Compound	Symmetry	Functional	Remark	Result
ordered Cd0.6Zn0.4Te0.2Se0.8	Imm2	hybrid DFT (HSE06)	-	calculated E_g^dir 1.28 eV; calculated band gap in the presence of spin-orbit coupling 1.20 eV; calculated lowest direct bandgap including spin-orbit interaction 1.20 eV
C20H20MnN2O8	P-1	hybrid DFT (HSE06)	-	calculated E_g^dir 2.36 eV
D-type S3Tm2	-	hybrid DFT (HSE06)	4f levels left out	calculated E_g^dir 2.30 eV
Ca2CuF6	P42/mnm	DFT (r2SCAN)	-	calculated E_g^dir 1.11 eV
ZnBeTe2	I-42d	GW (G0W0 from r²SCAN)	-	calculated E_g^dir 3.22 eV; QP weight at the VBM 0.80; spectral weight of the quasiparticle peak at the CBM 0.81; calculated band gap in the presence of spin-orbit coupling 2.88 eV; calculated lowest direct bandgap including spin-orbit interaction 2.94 eV
Fr2RbIrF6	Fm-3m	DFT (r2SCAN)	-	calculated E_g^dir 3.09 eV; calculated band gap in the presence of spin-orbit coupling 2.76 eV; calculated lowest direct bandgap including spin-orbit interaction 2.76 eV
Ag4F6Ni	P4/mnc	hybrid DFT (HSE06)	-	calculated E_g^dir 2.57 eV
O6Ti2U	C2/m	hybrid DFT (HSE06)	-	calculated E_g^dir 2.50 eV